According to r2SCAN meta-GGA, Cl at the Σ11 (332)[1-10] symmetric tilt grain boundary in bcc Mo (substituting for Mo 0.5 Å from the boundary plane, one solute atom per 0.93 nm²) (remark: this method missed its lab check) has a segregation energy from a substitutional site in bulk Mo (negative if bound) of -1.55 eV.

According to r2SCAN meta-GGA, F at the Mo(110)/TaN(0001) coincidence interface with N-terminated WC-type TaN (one solute per 1.05 nm² of interface, lattice-matched at 15:14 surface cells with a 0.4° twist, mismatch strain of 1.4% and -0.7% taken up by TaN) (remark: not checked against measurements; an idealized interface, with no sites tried inside the TaN) has a segregation energy from a substitutional site in bulk Mo (negative if bound) (most stable site) of -2.18 eV.

According to r2SCAN meta-GGA, interfacial Mg at coincident Mo(001)/TiN(001) (on the most open Mo position, 1 solute per 0.79 nm², 8:9 surface-cell ratio, 45° in-plane rotation, TiN under -0.7% and -0.7% strain) (remark: not checked against measurements; an idealized interface, with no sites tried inside the TiN) has a segregation energy from a substitutional site in bulk Mo (negative if bound) of -0.71 eV.